Calculations on Ac2FePdO6 (space group C2/m) with r2SCAN meta-GGA yield a largest atomic moment of 3.62 μB, a magnetisation of 0.00 T and a lead of parallel spins over the best other order of -13 meV per magnetic atom.
With r2SCAN+rVV10, we obtain for Ac1 Ca2 Cu3 O6 (space group P4/mmm) a largest atomic moment of 0.28 μB, a magnetisation of 0.00 T, a size of the spin polarisation at Fermi level of 0.0 % and a lead of parallel spins over the best other order of -13 meV per magnetic atom.
Calculations on S4 V5 (space group I4/m) with r2SCAN meta-GGA (remark: the magnetic order is undecided) yield a largest atomic moment of 0.05 μB and a size of the spin polarisation at Fermi level of 7 %.
With r2SCAN meta-GGA, we obtain for B6 Co2 Ru4 Ta3 (space group P1) a largest atomic moment of 0.17 μB, a magnetisation of 0.03 T, a size of the spin polarisation at Fermi level of 20 % and a lead of parallel spins over the best other order of 1 meV per magnetic atom.